Calculated properties

r²SCAN run on C1b MnPtSn, (100)-oriented surface, terminated by half a plane of Pt over MnSn finished: Mn magnetic moment (topmost sites, within atomic spheres) = 4.12 μ_B
r²SCAN run on HfZr₄C₅ (I4/mmm), (101)-oriented surface, terminated by half a plane of Zr over C, Zr, C, Zr, C and Hf finished: WF = 3.23 eV